WHfC₂ (space group P-3m1, #164) | r²SCAN | formation energy: -0.20 eV atom⁻¹
CsCl-type RuV | PBE+SOC | formation energy: -0.21 eV atom⁻¹
BiMg₃Sb (space group C2/m, #12) | GGA-PBEsol | formation energy: -0.30 eV atom⁻¹
β-SrCN2 (space group R-3m) | r²SCAN | formation energy: -1.04 eV atom⁻¹ [observed: SrCN2 (phase not stated): formation enthalpy = -72.5 kcal/mol (298 K)]
NaAu2Sb (space group Fm-3m) | GGA-PBEsol | formation energy: -0.16 eV atom⁻¹
MoWN (space group I-4m2, #119) | GGA-PBEsol | formation energy: -0.32 eV atom⁻¹
MoW₂Ta (space group F-43m, #216) | r²SCAN | formation energy: -0.11 eV atom⁻¹
NbTi₂CN₂ (space group I4/mmm, #139) | optB86b-vdW | formation energy: -1.49 eV atom⁻¹